DFT results

Crystal, Symmetry, System, Theory, Volume [Å³/atom]
Ga2Al2N3P, P3m1, [1-100] axis strained uniaxially by +1.6%, r²SCAN, 12.9